Computed values

Crystal & Space group & Theory & Bulk modulus B [GPa] \\
\hline
Sc$_{3}$ZrSn$_{2}$C$_{2}$ & #156 & r²SCAN & 109 \\
C$_{18}$H$_{12}$N$_{6}$NiS$_{4}$ & #2 & r2SCAN+rVV10 & 16 \\
MnPt$_{6}$Sn & #123 & r²SCAN & 221 \\
Sr$_{2}$Ir$_{2}$Al$_{3}$ & #12 & r²SCAN & 78 \\